Computed values

When K3TiCl7 [Cm] is calculated with r2SCAN+rVV10, the conduction-band density-of-states effective mass is 9.4 m_e, the Nc at 300 K is 7.3e+20 cm⁻³, the energy of the next conduction band above the lowest one is 0.00 eV, the mh is 5.1 m_e, the density of states effective mass of holes is 14 m_e and the effective valence band density of states (300 K) is 1.4e+21 cm⁻³. We ran HSE on monoclinic CuMnBr3 [#11] and found that its computed energy band gap is 3.30 eV. When monoclinic PdCu4Zn [#12] is calculated with r²SCAN, the magnitude of CQ(Zn) is 6.96 MHz and the highest zero-field quadrupole resonance frequency of the Zn nuclei is 2.02 MHz. When tetragonal Cr3SnN [#115] is calculated with r²SCAN, the computed energy band gap is 0.00 eV.